Simulation summary

## Ba$_{3}$GeO$_{5}$ (space group I4/mcm, no. 140)
r2SCAN results
bulk elastic modulus: 78 GPa